Simulation summary

Q: What does a learned potential (on structures that it relaxed and DFT didn't) give for Li6MgI8 (space group Fm-3m) (ion: Li, by: vacancy, directions: 1)?
A: The MLIP migration energy for vacancy-mediated Li diffusion along the most favorable pathway is 0.16 eV.

Q: What does a learned potential (on structures that it relaxed and DFT didn't) give for Li2MgSiS4 (space group Pmn21) (ion: Li, by: vacancy, directions: 1)?
A: The MLIP migration energy for vacancy-mediated Li diffusion along the most favorable pathway is 0.55 eV.